First-principles data

rhombohedral MgZnPbVO6 (R3, #146) by r2SCAN+rVV10 (remark: doubtful: it includes the strain energy of another functional's geometry) => energy of formation -2.09 eV per atom
monoclinic Ag3HfBr7 (Cm, #8) by SCAN+rVV10 => hole mass (harmonic mean over directions) 1.600 m_e
rhombohedral CdRhCl6 (R-3, #148) by LDA+SOC => density of states within about 0.2 eV of the Fermi level 0.734 states/eV per atom
Mn3AgAl4 (Pmmm) by PBEsol+DMFT => largest lasting moment of a d shell in the paramagnet 1.829 μB, largest instantaneous moment of a d shell 2.520 μB, mass enhancement of the quasiparticles 3.631
TiNiCu2 (P21/m), -0.5% biaxial strain in the (001) plane by PBEsol => volume 12.1 Å³ per atom
tetragonal Ca3W2N6 (I4/mmm, #139), (001)-plane biaxial strain: +1% by MVS => density of states within about 0.4 eV of the Fermi level 0.072 states/eV per atom
tetragonal NbCrW (P-4m2, #115) by PBEsol => computed band gap 0.00 eV
YGa3 (Pm-3m) by LAK => volume 20.3 Å³ per atom
monoclinic Sn3GeTe4 (P2/c, #13), uniaxial ε_[001] = +3%, ε_⊥ = 0 by PBEsol => reflectance at 589 nm 76.30 %, refractive index at 589 nm 2.920, extinction coefficient at 589 nm 5.823, refractive index at 193 nm 1.433, extinction coefficient at 193 nm 2.079
orthorhombic SrIrNi (Imma, #74), ε_[100] = +0.8%, uniaxial by r2SCAN => longest distance from Ni to its first shell of neighbours 2.679 Å, mean transverse strain -0.321 %
PdCu2Al3 (P4/mmm) by PBEsol => computed band gap 0.00 eV
monoclinic Cs2BaCd2S4 (C2/m, #12) by SevenNet-0 (machine-learned potential) => lowest optical phonon at the zone centre (negative if imaginary) 34.37 cm⁻¹
tetragonal Mn3Co4Si (P4/mmm, #123) by PBEsol => volume 11.0 Å³ per atom
rhombohedral Cd4ZnSTe4 (R3m, #160) by PBEsol (remark: without LO-TO splitting) => top optical phonon 268 cm⁻¹
tetragonal Ti3AuIn2 (P4/mmm, #123), (001)-plane biaxial strain: -3% by PBEsol => volume 17.3 Å³ per atom
C15 Au2Pb, under biaxial strain of -1.5% in the (001) plane, other dimensions fixed by LDA => lowest optical phonon at the zone centre (negative if imaginary) -38.81 cm⁻¹
RhCuAl4 (C2/m) by PET-OMat-S (machine-learned potential) => shear modulus (Hill average) 53.56 GPa, Young's modulus (Hill average) 140.5 GPa, Poisson's ratio (Hill average) 0.312, longitudinal speed of sound in a polycrystal 6.075 km/s, transverse speed of sound in a polycrystal 3.176 km/s, elastic Debye temperature 435.8 K
cubic CrRh3 (Pm-3m, #221), (001)-plane biaxial strain: +2% by LDA => computed band gap 0.00 eV
orthorhombic HfZr2Pt4Ge4 (Immm, #71) by HSE06 => energy of formation -0.93 eV per atom
Mn4PdPtNi4 (P4/m) by r2SCAN+rVV10 => net moment 1.84 μB per atom
tetragonal Fe7Pb (I4/mmm, #139) by SCAN+rVV10 (remark: doubtful: it includes the strain energy of another functional's geometry) => energy of formation 0.14 eV per atom
SnS3 (P4/nmm) by r2SCAN => density 4.060 g/cm³, mean distance to the nearest neighbour 2.586 Å, lattice constant a 3.621 Å, lattice constant c 13.41 Å, mean distance from the S site to its 6 nearest neighbours 2.864 Å
tetragonal CrPd2Ag (P4/mmm, #123), at 4 gigapascals by PBEsol+SOC => net moment 0.84 μB per atom
rhombohedral Ca2TaTiO6 (R3, #146), with the lattice vectors of Ca2TaPbO6 by PBEsol+DMFT => largest lasting moment of a d shell in the paramagnet 0.936 μB, largest instantaneous moment of a d shell 1.334 μB